Crystal	Space group	Functional	Result
Ti4C2SbAs	P-6m2, hexagonal	r2SCAN	Sb 5p electron count per atom (filled states) 3.5; Sb 5p-band center vs. E_F (occupied states) -4.09 eV; As 4s electron count per atom (filled states) 1.6; As 4s-band center vs. E_F (occupied states) -11.24 eV; As 4p electron count per atom (filled states) 3.7; As 4p-band center vs. E_F (occupied states) -3.36 eV
Sc2NiRh5B2 (scandium nickel rhodium boride)	P4/mbm, tetragonal	r2SCAN	B 2p electron count per atom (filled states) 2.5; B 2p-band center vs. E_F (occupied states) -4.49 eV
B1 BiLa	-	r2SCAN+rVV10	La 5d electron count per atom (filled states) 1.9; La 4f electron count per atom (filled states) 0.2; La 4f-band center vs. E_F (occupied states) -1.15 eV; Bi 6s electron count per atom (filled states) 1.6; Bi 6s-band center vs. E_F (occupied states) -10.20 eV; Bi 6p electron count per atom (filled states) 3.7
Ta2MnB2 (tantalum manganese boride)	Immm, orthorhombic	r2SCAN	Ta 5d electron count per atom (filled states) 4.0; Ta 5d-band center vs. E_F (occupied states) -3.00 eV; Mn 3d electron count per atom (filled states) 5.7; Mn 3d-band center vs. E_F (occupied states) -2.48 eV; B 2p electron count per atom (filled states) 2.6; B 2p-band center vs. E_F (occupied states) -4.10 eV
LaCu5Au7	Imm2	r2SCAN	La 5d electron count per atom (filled states) 2.2; La 5d-band center vs. E_F (occupied states) -3.58 eV; La 4f electron count per atom (filled states) 0.2; La 4f-band center vs. E_F (occupied states) -2.83 eV; Cu 3d electron count per atom (filled states) 9.8; Cu 3d-band center vs. E_F (occupied states) -2.67 eV
HoInTe2 (holmium indium telluride)	R-3m, rhombohedral	r2SCAN+rVV10	Ho 5d electron count per atom (filled states) 1.9; In 5s electron count per atom (filled states) 1.9; In 5s-band center vs. E_F (occupied states) -4.49 eV; In 5p electron count per atom (filled states) 1.1; Te 5s electron count per atom (filled states) 1.7; Te 5s-band center vs. E_F (occupied states) -12.10 eV
MnSO3	R-3, rhombohedral	r2SCAN+U	Mn 3d electron count per atom (filled states) 5.2; occupied Mn 3d band center relative to the valence band maximum -2.46 eV; S 3p electron count per atom (filled states) 2.1; occupied S 3p band center relative to the valence band maximum -5.76 eV; O 2p electron count per atom (filled states) 5.0; occupied O 2p band center relative to the valence band maximum -4.28 eV
CdNaPO4	Pnma, orthorhombic	r2SCAN	Cd 4d electron count per atom (filled states) 9.9; occupied Cd 4d band center relative to the valence band maximum -6.00 eV; P 3p electron count per atom (filled states) 1.1; occupied P 3p band center relative to the valence band maximum -4.73 eV; O 2p electron count per atom (filled states) 5.1; occupied O 2p band center relative to the valence band maximum -2.59 eV
CoNiPd2As2	Ibam	r2SCAN	Co 3d electron count per atom (filled states) 8.0; Co 3d-band center vs. E_F (occupied states) -2.20 eV; Ni 3d electron count per atom (filled states) 8.9; Ni 3d-band center vs. E_F (occupied states) -2.59 eV; Pd 4d electron count per atom (filled states) 9.2; Pd 4d-band center vs. E_F (occupied states) -3.51 eV
C10H12N2O10S2Zn	P21/c	r2SCAN+rVV10	C 2p electron count per atom (filled states) 2.7; occupied C 2p band center relative to the valence band maximum -5.02 eV; O 2p electron count per atom (filled states) 4.9; occupied O 2p band center relative to the valence band maximum -3.34 eV; S 3p electron count per atom (filled states) 1.5; occupied S 3p band center relative to the valence band maximum -6.90 eV
intermetallic ScNi2In2	P4/nmm, tetragonal	r2SCAN	Sc 3d electron count per atom (filled states) 1.7; Sc 3d-band center vs. E_F (occupied states) -1.79 eV; Ni 3d electron count per atom (filled states) 8.9; Ni 3d-band center vs. E_F (occupied states) -1.67 eV; In 5s electron count per atom (filled states) 1.2; In 5s-band center vs. E_F (occupied states) -6.17 eV
FrBe2F5 (francium beryllium fluoride)	C2, monoclinic	r2SCAN	F 2p electron count per atom (filled states) 5.6; occupied F 2p band center relative to the valence band maximum -1.86 eV
RbPtPaTe3 (rubidium platinum protactinium telluride)	Cmcm, orthorhombic	r2SCAN+rVV10	Rb 4p electron count per atom (filled states) 6.0; occupied Rb 4p band center relative to the valence band maximum -12.02 eV; Pt 5d electron count per atom (filled states) 9.1; occupied Pt 5d band center relative to the valence band maximum -3.03 eV; Pa 6d electron count per atom (filled states) 3.0; Pa 5f electron count per atom (filled states) 1.7
CrRh3Ir12	P4/mmm	r2SCAN	Cr 3d electron count per atom (filled states) 5.0; Cr 3d-band center vs. E_F (occupied states) -2.51 eV; Rh 4d electron count per atom (filled states) 8.1; Rh 4d-band center vs. E_F (occupied states) -3.54 eV; Ir 5d electron count per atom (filled states) 7.8; Ir 5d-band center vs. E_F (occupied states) -3.82 eV
Sr3Au	P4/mmm	r2SCAN	Au 5d electron count per atom (filled states) 9.9; Au 5d-band center vs. E_F (occupied states) -4.56 eV
C23H14Br2O	P-1, triclinic	r2SCAN+rVV10	C 2p electron count per atom (filled states) 2.8; occupied C 2p band center relative to the valence band maximum -4.90 eV; H 1s electron count per atom (filled states) 0.7; occupied H 1s band center relative to the valence band maximum -5.89 eV; O 2p electron count per atom (filled states) 4.6; occupied O 2p band center relative to the valence band maximum -3.46 eV
intermetallic LaSc3Ag2	P4/mmm, tetragonal	r2SCAN	La 5d electron count per atom (filled states) 2.7; La 5d-band center vs. E_F (occupied states) -0.99 eV; La 4f electron count per atom (filled states) 0.1; La 4f-band center vs. E_F (occupied states) -0.56 eV; Sc 3d electron count per atom (filled states) 1.8; Sc 3d-band center vs. E_F (occupied states) -1.28 eV
Rh2CrGa	I4/mmm	r2SCAN	Rh 4d electron count per atom (filled states) 8.3; Rh 4d-band center vs. E_F (occupied states) -2.90 eV; Cr 3d electron count per atom (filled states) 4.8; Cr 3d-band center vs. E_F (occupied states) -2.15 eV; Ga 4s electron count per atom (filled states) 1.2; Ga 4s-band center vs. E_F (occupied states) -7.23 eV
intermetallic Sc5CdZn4	P4/mmm, tetragonal	r2SCAN	Sc 3d electron count per atom (filled states) 2.1; Sc 3d-band center vs. E_F (occupied states) -1.55 eV; Cd 4d electron count per atom (filled states) 9.9; Cd 4d-band center vs. E_F (occupied states) -9.01 eV; Zn 3d electron count per atom (filled states) 9.9; Zn 3d-band center vs. E_F (occupied states) -7.24 eV
Li2SrZn2Ge2 (lithium strontium zinc germanide)	R-3m, rhombohedral	r2SCAN	Zn 3d electron count per atom (filled states) 10; Zn 3d-band center vs. E_F (occupied states) -7.53 eV; Ge 4s electron count per atom (filled states) 1.6; Ge 4s-band center vs. E_F (occupied states) -8.51 eV; Ge 4p electron count per atom (filled states) 4.3; Ge 4p-band center vs. E_F (occupied states) -2.20 eV
PtAlRhO6	P-31c	r2SCAN	Pt 5d electron count per atom (filled states) 7.5; Pt 5d-band center vs. E_F (occupied states) -4.57 eV; Al 3p electron count per atom (filled states) 0.6; Al 3p-band center vs. E_F (occupied states) -5.50 eV; Rh 4d electron count per atom (filled states) 6.9; Rh 4d-band center vs. E_F (occupied states) -3.55 eV
ReFeP	Pnma	r2SCAN	Re 5d electron count per atom (filled states) 6.0; Re 5d-band center vs. E_F (occupied states) -3.63 eV; Fe 3d electron count per atom (filled states) 7.0; Fe 3d-band center vs. E_F (occupied states) -2.57 eV; P 3p electron count per atom (filled states) 3.5; P 3p-band center vs. E_F (occupied states) -6.57 eV
intermetallic TiNb3Ga4	Pmn2_1, orthorhombic	r2SCAN	Ti 3d electron count per atom (filled states) 2.9; Ti 3d-band center vs. E_F (occupied states) -1.38 eV; Nb 4d electron count per atom (filled states) 4.3; Nb 4d-band center vs. E_F (occupied states) -2.27 eV; Ga 4s electron count per atom (filled states) 1.0; Ga 4s-band center vs. E_F (occupied states) -7.16 eV
La5B2O2N4	C2/m	r2SCAN	La 5d electron count per atom (filled states) 1.5; La 5d-band center vs. E_F (occupied states) -3.74 eV; La 4f electron count per atom (filled states) 0.2; La 4f-band center vs. E_F (occupied states) -3.16 eV; B 2p electron count per atom (filled states) 1.6; B 2p-band center vs. E_F (occupied states) -4.88 eV
Y2MoTe3O12	Pnma	r2SCAN+rVV10	Y 4d electron count per atom (filled states) 1.1; occupied Y 4d band center relative to the valence band maximum -3.26 eV; Mo 4d electron count per atom (filled states) 3.4; occupied Mo 4d band center relative to the valence band maximum -4.48 eV; Te 5s electron count per atom (filled states) 1.4; occupied Te 5s band center relative to the valence band maximum -7.79 eV
Ga2Tl2Sb2O7	P-3m1, trigonal	r2SCAN	O 2p electron count per atom (filled states) 5.0; occupied O 2p band center relative to the valence band maximum -2.27 eV
SrLaRu2Si2 (strontium lanthanum ruthenium silicide)	P4mm, tetragonal	r2SCAN	Si 3p electron count per atom (filled states) 2.9; Si 3p-band center vs. E_F (occupied states) -3.17 eV
intermetallic ScNb2Mn3	P4/mmm, tetragonal	r2SCAN	Sc 3d electron count per atom (filled states) 1.8; Sc 3d-band center vs. E_F (occupied states) -1.53 eV; Nb 4d electron count per atom (filled states) 4.5; Nb 4d-band center vs. E_F (occupied states) -2.25 eV; Mn 3d electron count per atom (filled states) 5.6; Mn 3d-band center vs. E_F (occupied states) -2.60 eV
Na6CoSe4 (sodium cobalt selenide)	P6_3mc, hexagonal	r2SCAN	Co 3d electron count per atom (filled states) 7.5; occupied Co 3d band center relative to the valence band maximum -2.13 eV; Se 4p electron count per atom (filled states) 5.3; occupied Se 4p band center relative to the valence band maximum -1.75 eV
Ni6InSb (nickel indium antimonide)	Pmm2, orthorhombic	r2SCAN	Sb 5s electron count per atom (filled states) 1.6; Sb 5s-band center vs. E_F (occupied states) -11.04 eV; Sb 5p electron count per atom (filled states) 3.6; Sb 5p-band center vs. E_F (occupied states) -5.20 eV
K8As2Se	Immm, orthorhombic	r2SCAN+rVV10	K 3p electron count per atom (filled states) 6.0; occupied K 3p band center relative to the valence band maximum -14.92 eV; As 4s electron count per atom (filled states) 1.8; occupied As 4s band center relative to the valence band maximum -8.44 eV; As 4p electron count per atom (filled states) 4.8; occupied As 4p band center relative to the valence band maximum -0.36 eV
CuSr2Te2F2	P-4m2, tetragonal	r2SCAN	F 2p electron count per atom (filled states) 5.8; F 2p-band center vs. E_F (occupied states) -5.77 eV